Calculated properties

According to GLLB-SC, wurtzite aluminum monophosphide (P63mc) (keeping the GaP lattice) has a calculated bandgap energy of 3.27 eV. In experiments on unstrained AlP (phase not stated), the band gap is 2.5 eV (rounded value).

According to PBE0, zinc-blende GaSb (F-43m) has a calculated bandgap energy of 1.48 eV. Experiment gives it a band gap of 0.7 eV (ZnS type, 298 K).

According to r²SCAN, InGaPSb (Pmm2) (+1.6% biaxial strain in the (010) plane, other dimensions held) has a calculated bandgap energy of 0.00 eV.

At the PBE0@PBE level, Ge1 Se1 Sn1 Te1 (R3m) (-0.5% (11-20) biaxial strain) shows a calculated bandgap energy of 1.00 eV.

At the GGA-PBE level, Ca1 Si1 Sr1 (Pnma) shows a calculated bandgap energy of 0.44 eV.

According to GGA-PBEsol, TiWSi4 (F222) (+1.6% biaxial strain in the (001) plane, other dimensions held) has a calculated bandgap energy of 0.00 eV.

According to HSE06@PBE, Al1 In1 N2 (P3m1) (ε_[0001] = +1%, uniaxial) has a calculated bandgap energy of 1.82 eV. Experimentally, Al0.5In0.5N (alloy, wurtzite, P63mc) has an optical gap of 2.56 eV (film, sputtered on sapphire, degenerate n-type 10^20-10^21 cm-3, Burstein-Moss shifted).

According to GGA-PBEsol, CdZn3S3Te (P3m1) has a calculated bandgap energy of 0.15 eV.

According to GGA-PBEsol, 19H-carborundum (P3m1) (+0.75% (11-20) biaxial strain) has a calculated bandgap energy of 1.77 eV. In the lab, unstrained SiC (4H, P63mc) shows a band gap of 3.1 eV (298 K).

According to HSE06@PBE, Bi1 Li2 Nb1 O6 (R3) (+2% [0001] uniaxial strain, lateral dimensions fixed) has a calculated bandgap energy of 3.02 eV.

At the MS2 level, Ge1 Hf1 Si7 Ti7 (Pm) (at a pressure of 3 GPa) shows a calculated bandgap energy of 0.00 eV.

According to GGA-PBE, Li2TaSbO6 (R3) (+1% biaxial strain in the (0001) plane) has a calculated bandgap energy of 3.33 eV.

According to BLYP, Hf1 O6 Sn1 Sr2 (P4/mmm) (at a pressure of 5 GPa) has a calculated bandgap energy of 2.53 eV.

According to GGA-PBE, SnSi2O6 (C2) (-2% uniaxial strain along [100]) has a calculated bandgap energy of 3.59 eV.

According to GGA-PBE, nickel monoaluminide (R-3m) (+4.5% (0001) biaxial strain) has a calculated bandgap energy of 0.00 eV. When unstrained NiAl (CsCl structure, Pm-3m) is measured, the band gap is 0 eV (metallic, no gap).

At the revTPSS level, C2 Ge1 Sn3 (P3m1) (-1.2% (0001) biaxial strain) shows a calculated bandgap energy of 0.00 eV.